Computed values

| Compound | Case | Method | Remark | Vacuum potential energy step change from the unmodified surface, relative to the deep-slab potential [eV] |
|---|---|---|---|---|
| initially bare m-HfO<sub>2</sub>(-111) at an oxygen replacement density of 6.9 nm⁻², with 2 Cl taking the place of each O | lateral cell area of 1.31 nm² | HSE06//r2SCAN+rVV10 | a rebuilt layer, which a real surface needn't reach | 2.14 |
| initially bare amorphous Al2O3, after adsorbing 9.9 HCl per nm² | 1.11 nm² cell | RPBE//r2SCAN+rVV10 | a rebuilt layer, which a real surface needn't reach; one patch of a glass that a learned potential made | 1.52 |
| initially bare α-quartz SiO2(0001), closed by siloxane bridges, after adsorbing 7.0 HCl per nm² | 1.44 nm² cell | RPBE//r2SCAN+rVV10 | a rebuilt layer, which a real surface needn't reach | -0.46 |
| AlN(0001) with 75% of the surface Al atoms terminated by NH<sub>2</sub> and 25% by NH<sub>3</sub>, after adsorption of 6.0 HF/nm² | lateral cell area of 1.00 nm² | r2SCAN+rVV10 | the polar slab has an unscreened field | 0.21 |